Simulation summary

Crystal; Space group; System; Theory; Remark; Result; experiment
ZrHf₂Sc₉; Immm; -; rev-vdW-DF2; -; average DOS within approximately ±0.4 eV of the Fermi level 1.577 states/eV per atom; -
Nb₂WMoS₄Se₄; Pmm2; -; HSE03; -; average DOS within approximately ±0.4 eV of the Fermi level 0.389 states/eV per atom; -
Zn₃Au₂CuLa₃Mg₃; Imm2; -; r2SCAN; -; "average DOS within approximately ±0.4 eV of the Fermi level 0.525 states/eV per atom; frequency of the highest optical mode at Γ in the computed cell 197.3 cm⁻¹; energy of mixing ΔE_mix (reference states: MgLaCuZn and MgLaAuZn, both in space group F-43m) 1.576 meV per atom"; -
Rh₆Lu₂YCa₃; Cmmm; -; HSE06; -; average DOS within approximately ±0.4 eV of the Fermi level 0.268 states/eV per atom; -
TaAu; P4/nmm; 2 + 2 superlattice; WC; -; average DOS within approximately ±0.4 eV of the Fermi level 0.847 states/eV per atom; -
Cu4Ge2SeSTe4; Cm; -; r²SCAN+D3(BJ)-ATM; -; "average DOS within approximately ±0.4 eV of the Fermi level 0.277 states/eV per atom; energy of mixing ΔE_mix (reference states: Cu₂GeSeTe₂ and Cu₂GeSTe₂, both in space group Imm2) 1.364 meV per atom"; -
AgCuLu₄La₂; I4mm; -; r2SCAN; -; "average DOS within approximately ±0.4 eV of the Fermi level 1.260 states/eV per atom; frequency of the highest optical mode at Γ in the computed cell 120.8 cm⁻¹; energy of mixing ΔE_mix (reference states: LaLu₂Cu and LaLu₂Ag, both in space group P4mm) 10.93 meV per atom"; -
Cd2N2Se3S3; P1; -; HISS; -; average DOS within approximately ±0.4 eV of the Fermi level 0.138 states/eV per atom; -
PdRuP; F-43m; -; LDA; doubtful; average DOS within approximately ±0.4 eV of the Fermi level 0.469 states/eV per atom; -
khatyrkite (CuAl₂); -; -; HISS; -; average DOS within approximately ±0.4 eV of the Fermi level 0.276 states/eV per atom; -
Hf₃N₂; C2/m; -; rVV10; -; "average DOS within approximately ±0.4 eV of the Fermi level 0.352 states/eV per atom; frequency of the highest optical mode at Γ in the computed cell 502.4 cm⁻¹"; -
Bi₂SnHg; I-42d; -; TASK; -; average DOS within approximately ±0.4 eV of the Fermi level 0.144 states/eV per atom; -
Ca3W2As6; I4/mmm; -; AM05; -; average DOS within approximately ±0.4 eV of the Fermi level 0.549 states/eV per atom; -
TiRu6P4; P-6m2; -; LAK; -; average DOS within approximately ±0.4 eV of the Fermi level 0.402 states/eV per atom; -
Fe2Al; P-3m1; -; r2SCAN; -; "average DOS within approximately ±0.4 eV of the Fermi level 0.380 states/eV per atom; spin polarisation near the Fermi level -14.71 %; maximum atom-resolved spin moment 2.558 μ_B"; -
Y2AgF8; C2/m; -; mBEEF; -; average DOS within approximately ±0.4 eV of the Fermi level 0.231 states/eV per atom; -
Pd₃Fe; P4/mmm; -; r2SCAN; -; "average DOS within approximately ±0.4 eV of the Fermi level 0.849 states/eV per atom; frequency of the highest optical mode at Γ in the computed cell 222.6 cm⁻¹; maximum atom-resolved spin moment 3.638 μ_B"; Pd3Fe (Cu3Au type, Pm-3m): ordered moment 2.7 μB (for Fe)
Zr3WO8; P1; -; rSCAN; -; average DOS within approximately ±0.4 eV of the Fermi level 0.372 states/eV per atom; -
sudovikovite (PtSe₂); -; -; r²SCAN+D3(BJ); -; "average DOS within approximately ±0.4 eV of the Fermi level 0.189 states/eV per atom; frequency of the highest optical mode at Γ in the computed cell 228.5 cm⁻¹"; -
PdZrTiMg; Cmm2; -; r²SCAN+SOC; -; average DOS within approximately ±0.4 eV of the Fermi level 0.650 states/eV per atom; -
In6P3SbAs2; C2/m; -; PBEsol; -; "average DOS within approximately ±0.4 eV of the Fermi level 0.453 states/eV per atom; polycrystalline shear modulus in the Voigt-Reuss-Hill approximation 30.64 GPa; VRH-averaged elastic modulus E 80.66 GPa; frequency of the highest optical mode at Γ in the computed cell 263.0 cm⁻¹; polycrystalline Poisson's ratio ν (Hill average) 0.316; polycrystalline longitudinal sound velocity 4.172 km s⁻¹"; -
Zr₄CN; Cmmm; -; PBEsol; -; average DOS within approximately ±0.4 eV of the Fermi level 0.611 states/eV per atom; -
ScCu2O4; I41/a; -; r2SCAN; -; "average DOS within approximately ±0.4 eV of the Fermi level 0.254 states/eV per atom; spin polarisation near the Fermi level 89.46 %; maximum atom-resolved spin moment 0.338 μ_B"; -
Ti₂TaN₃; P6₃mc; lattice parameters set to TaW₂N₃ values; vdW-DF-cx; -; "average DOS within approximately ±0.4 eV of the Fermi level 0.614 states/eV per atom; spin polarisation near the Fermi level -2.34 %; maximum atom-resolved spin moment 0.426 μ_B"; -